Simulation summary

- CsPbSb (Imm2), temperature: 600: scattering in proportion to the density of states in r²SCAN with spin-orbit coupling undoped Seebeck coefficient at 600 K (scattering rate proportional to the DOS) 360 μV K⁻¹